Calculated properties

| crystal | space group | case | theory | remark | result |
|---|---|---|---|---|---|
| RbNbO3 | R3m | - | r²SCAN | with a line 73% as strong at 317 cm⁻¹ | dominant Raman peak position (120–400 cm⁻¹ window) 294 cm⁻¹ |
| O5Se2Zn | Pbcn | window: 120 400 | r2SCAN+rVV10 | - | dominant Raman peak position (120–400 cm⁻¹ window) 307 cm⁻¹; differential Raman cross-section per unit volume of the most intense peak between 120 and 400 cm⁻¹ 286.6 10⁻⁹ per cm and steradian; Raman efficiency summed over all non-longitudinal modes between 120 and 400 cm⁻¹ 1100.2 10⁻⁹ per cm and steradian; area of the most intense Raman band in the 120–400 cm⁻¹ range as a percentage of the full-spectrum area 11 %; highest zone-centre vibrational wavenumber excluding the longitudinal-optical (LO) shift 896 cm⁻¹ |